Computed values

bare Co(0001) slab, reaction Ru(tmm)(CO)3 → C7H5O3Ru* + H* (by C-H scission; Ru(tmm)(CO)3 = tricarbonyl(trimethylenemethane)ruthenium) at a full inhibitor layer of (dimethylamino)trimethylsilane (bound by SiMe3(NMe2) → SiC5H14N* + ½ H2; 2.0 per nm²), less one molecule per cell,, 1.47 nm² cell / r²SCAN+rVV10 (remark: an unconfirmed saddle) / Bader atomic charge of the Co atom taking part in the reaction, at the transition state 0.09 e / Bader atomic charge of the C atom taking part in the reaction, at the transition state -0.41 e / Bader atomic charge of the H atom taking part in the reaction, at the transition state -0.10 e